DFT results

Within r2SCAN, Tb$_2$Mg (space group I4/mmm, tetragonal) is found to have an ε$_2$ at 0.5 eV excluding the intraband (Drude) term of 53, an ε$_2$ at 0.75 eV excluding the intraband (Drude) term of 45, an ε$_2$ at 1 eV excluding the intraband (Drude) term of 36, an ε$_2$ at 1.25 eV excluding the intraband (Drude) term of 27, an ε$_2$ at 1.5 eV excluding the intraband (Drude) term of 20 and an ε$_2$ at 2 eV excluding the intraband (Drude) term of 20. CuPSe$_2$ (space group Pnma, orthorhombic) was studied in r2SCAN, where its ε$_2$ at 3 eV excluding the intraband (Drude) term equals 8.3 and its ε$_2$ at 5 eV excluding the intraband (Drude) term equals 7.9. Within r2SCAN, SrNiAl$_4$ (space group Pmma, orthorhombic) is found to have an ε$_2$ at 3 eV excluding the intraband (Drude) term of 17 and an ε$_2$ at 5 eV excluding the intraband (Drude) term of 6.4. Within r2SCAN, Zr$_2$Rh$_5$Si (space group Pbam, orthorhombic) is found to have an ε$_2$ at 3 eV excluding the intraband (Drude) term of 22 and an ε$_2$ at 5 eV excluding the intraband (Drude) term of 13.